Simulation summary

Task: estimate the r²SCAN+rVV10 result for As$_2$Ge$_3$Se$_3$ [P2$_1$].
Answer: formation energy -0.20 eV/atom

Task: estimate the r²SCAN+rVV10 result for P$_2$Ru$_2$S [C2/m].
Answer: formation energy -0.46 eV/atom

Q: What does DFT-r2SCAN give for RuSbTc$_5$ [P2$_1$/m]?
A: The formation energy is 0.00 eV/atom.

Q: What does r²SCAN+U give for As$_2$O$_6$V [P2$_1$]?
A: The formation energy is -1.73 eV/atom.